Simulation summary

## missing Si atom near the Al2O3/4H-SiC(0001) interface, 4.0 Å into the 4H-SiC from interface 2, the C face, (000-1), of 4H-SiC against Al2O3, at a site bonded to 4 C
DFT (r2SCAN) results
remark: one site in one model; shallow levels aren't counted; the defect moves or rebonds away from this site; includes a wider rearrangement of the stack; involves a charge that breaks a bond of the interface's own
favored charge state with the Fermi energy at the 4H-SiC VBM: 2 e
q(EF = EC), 4H-SiC: -3 e

## C on Si's site with added H near the interface of SiO2 on 4H-SiC(11-20), 6.8 Å into the 4H-SiC from interface 1
HISS results
remark: one site in one model; shallow levels aren't counted
favored charge state with the Fermi energy at the 4H-SiC VBM: 1 e
q(EF = EC), 4H-SiC: -1 e